Simulation summary

1. LiAg7 (Fm-3m): PBE (remark: without LO-TO splitting) highest Γ-point phonon frequency 267 cm-1